Computed values

We ran DFT (PBEsol) on AsCsFe$_{2}$Si (I4mm) (+1% (001) biaxial strain) and found that its density of states within about 0.2 eV of the Fermi level is 0.934 states/eV per atom, its spin polarisation near the Fermi level is -70.68 %, its largest spin moment on one atom is 1.321 μB, its energy relative to the unstrained cell is 0.715 meV/atom and its mean in-plane stress, positive in tension is 0.525 GPa.
When As$_{4}$BSb$_{3}$ (Amm2) is calculated with DFT (LDA), the density of states within about 0.2 eV of the Fermi level is 0.329 states/eV per atom.
When Mn2NF (R-3m) (on the lattice of Fe2NF) is calculated with DFT (PBE), the density of states within about 0.2 eV of the Fermi level is 0.653 states/eV per atom, the mean Fermi velocity is 2.432 10⁵ m/s, the spin polarisation near the Fermi level is -40.16 % and the largest spin moment on one atom is 2.413 μB.
We ran DFT (LDA) on AgGaSeTe (Cm) and found that its density of states within about 0.2 eV of the Fermi level is 0.403 states/eV per atom and its mean Fermi velocity is 6.911 10⁵ m/s.
We ran DFT (PBEsol) on Hf2Mo2CN3 (P-6m2) (+1.5% uniaxial strain along [11-20]) and found that its density of states within about 0.2 eV of the Fermi level is 0.496 states/eV per atom, its energy relative to the unstrained cell is 2.843 meV/atom and its uniaxial stress, positive in tension is 5.503 GPa.
We ran DFT (PBEsol) on AlB2-type zirconium diboride (-3.6% (0001) biaxial strain) and found that its density of states within about 0.2 eV of the Fermi level is 0.092 states/eV per atom.
We ran WC on AsKTe$_{2}$ (P4/mbm) and found that its density of states within about 0.2 eV of the Fermi level is 0.698 states/eV per atom.
When PSbScV (P6$_{3}$mc) (applied [0001]–[11$\bar{2}$0] shear of +1.12%) is calculated with revPBE (remark: doubtful), the density of states within about 0.2 eV of the Fermi level is 0.332 states/eV per atom.